HSE run on quartz (silicon dioxide) in P3_221, migration of the Zn interstitial, path: the lowest for long-range travel along one line, charge 0 (remark: not checked against measurements) finished: migration energy barrier = 0.08 eV
r²SCAN run on diffusion of the interstitial Cu along the Σ13 (510)[001] symmetric tilt grain boundary in rock-salt TiN (remark: not checked against measurements; a path might leave an antisite behind; may depend on the cell's width) finished: migration activation energy Ea,m parallel to [1-50] = 6.59 eV, minimum migration barrier over directions, relative to the bulk value = -0.63 eV, migration barrier in the easiest direction minus the bulk's, plus the segregation energy = -8.07 eV
GGA-PBEsol run on 3C-silicon carbide, migration of the Cr interstitial, path: the lowest for long-range travel, charge +1 (remark: not checked against measurements) finished: migration energy barrier = 3.24 eV, ΔVm (> 0 if the migration barrier rises under compression) = 4.0 Å3, ∂Em/∂ε_biax in the (001) plane, tensile strain positive = -72 meV/%, min. dE_m/dε over orientations (uniaxial stress ∥ [110], tensile ε > 0) = -90 meV/%, maximum strain derivative of the migration barrier over orientations, uniaxial stress along [110] (tensile strain positive) = 14 meV/%
GGA-PBEsol run on vacancy on the hcp Ru(10-10) surface, in a larger cell of 165 sites, ideal cut, lowest-energy termination (remark: the same calculation in r2SCAN missed its lab check on pure metals' adatoms) finished: barrier height for migration along the [010] direction = 1.65 eV, barrier height for migration crosswise to [010] = 1.65 eV
optB86b-vdW on r2SCAN geometries run on CoSi2 in Fm-3m, Si migration by the vacancy mechanism, self-diffusion (remark: not checked against measurements; an upper bound; activation energies built on it missed their lab check) finished: migration barrier in all three dimensions = 1.69 eV
GGA-PBEsol run on Ti adatom on Al-terminated L10 TiAl(100), unreconstructed surface, lowest-energy termination (remark: the same calculation in r2SCAN missed its lab check on pure metals' adatoms; uses lower magnetic states in which it wasn't relaxed) finished: barrier height for migration along the [010] direction = 0.34 eV, activation energy for diffusion along [010] (formation + migration), stoichiometric crystal at 300 °C = 1.11 eV, barrier height for migration crosswise to [010] = 0.66 eV, total activation energy of diffusion (E_form + E_mig), direction perpendicular to [010], stoichiometric crystal at 300 °C = 1.43 eV
RPBE run on Ni adatom on Al-terminated D513 Ni2Al3(0001), unreconstructed surface, lowest-energy termination (remark: the same calculation in r2SCAN missed its lab check on pure metals' adatoms; this ideal face wouldn't be stable in equilibrium) finished: migration energy barrier = 1.36 eV, activation energy for diffusion (formation + migration), stoichiometric crystal at 300 °C = 1.95 eV
RPBE run on Ni vacancy on the Al/Ni-terminated (110) surface of CsCl-type NiAl, unreconstructed surface (remark: the same calculation in r2SCAN missed its lab check on pure metals' adatoms) finished: barrier height for migration along the [001] direction = 1.84 eV, activation energy for diffusion along [001] (formation + migration), stoichiometric crystal at 300 °C = 2.56 eV, barrier height for migration crosswise to [001] = 1.61 eV, total activation energy of diffusion (E_form + E_mig), direction perpendicular to [001], stoichiometric crystal at 300 °C = 2.32 eV
RPBE run on cubic copper in Fm-3m, monovacancy (V_Cu), supercell size increased to 256 sites (remark: the same calculation in r2SCAN missed its lab check on diffusion in compounds, but not in pure metals) finished: migration energy barrier = 0.69 eV
r²SCAN run on Al_i diffusion along the Σ3 (112)[1-10] symmetric tilt boundary in RhAl (CsCl type) (remark: not checked against measurements; a path might leave an antisite behind) finished: migration activation energy Ea,m parallel to [11-1] = 1.03 eV, minimum migration barrier over directions, relative to the bulk value = 0.27 eV, migration barrier in the easiest direction minus the bulk's, plus the segregation energy = -2.90 eV
GGA-PBEsol run on hexagonal close-packed titanium, migration of the Ge_Ti–V_Ti pair, path: the lowest for long-range travel within one plane finished: migration energy barrier = 0.91 eV
r²SCAN run on tetragonal TiTaN2 in I4_1/amd, migration of the Co interstitial, alloy with ordered site occupancies (remark: not checked against measurements) finished: energy barrier for migration parallel to [010] = 0.78 eV, migration barrier in all three dimensions = 0.86 eV, solution energy at the highest saddle point, relative to bulk Co = 6.28 eV
GGA-PBEsol run on ZrSi in Cmcm, Si vacancy (remark: the same calculation in r2SCAN missed its lab check on diffusion in compounds) finished: a-axis diffusion barrier = 3.90 eV, activation energy for diffusion along a (formation + migration), stoichiometric crystal at 300 °C = 6.34 eV, activation energy for migration along [001] = 0.72 eV, activation enthalpy for diffusion parallel to c, ΔHf + ΔHm, at stoichiometry and 300 °C = 3.16 eV
optB86b-vdW on r2SCAN geometries run on hexagonal vanadium mononitride in P-6m2, W diffusing by the vacancy mechanism, replacing vanadium, with a vanadium-site vacancy as its partner (remark: not checked against measurements; activation energies built on it missed their lab check) finished: energy barrier for migration parallel to [001] = 3.58 eV, upper-bound activation energy for migration in three dimensions = 4.04 eV, highest saddle-point energy for solute jumps, relative to the most stable solute–vacancy pair = 3.58 eV
PBEsol on r2SCAN geometries run on trigonal tungsten semicarbide in P-31m, Ni diffusing by the vacancy mechanism, W-site substitutional–vacancy pair, vacancy also on the W site (remark: not checked against measurements; activation energies built on it missed their lab check) finished: Em in the (001) plane = 2.80 eV, upper-bound activation energy for migration in three dimensions = 2.82 eV, highest saddle-point energy for solute jumps, relative to the most stable solute–vacancy pair = 1.39 eV
HSE run on wurtzite AlN in P63mc, H migration by the interstitial mechanism, path: the lowest for long-range travel along one line, charge -1 (remark: not checked against measurements) finished: migration energy barrier = 1.81 eV, ΔVm (> 0 if the migration barrier rises under compression) = 0.3 Å3, ∂Em/∂ε_biax in the (001) plane, tensile strain positive = -199 meV/%, strain derivative of the migration barrier for uniaxial stress along [100] (tensile strain positive) = -71 meV/%